alpha-quartz SiO2 [P3221], complex of substitutional arsenic on the silicon site and hydrogen in an interstitial position (As_Si–H_i), charge +1, spin 1/2, about C1 symmetry, nucleus: O with 1 H at 0.99 Å, 1 Si at 1.68 Å and 1 As at 2.20 Å, 2.2 Å from the atom with the most spin
functional: DD-PBE0 on HSE06 geometries
remark: this charge is never the stable one
¹⁷O isotropic hyperfine coupling constant: -186 MHz
anisotropic ¹⁷O hyperfine coupling constant b (A∥ = a + 2b): -31.4 MHz
¹⁷O quadrupolar coupling constant CQ: 6.44 MHz
N↑ − N↓ in the atom's Voronoi cell: 0.179 electrons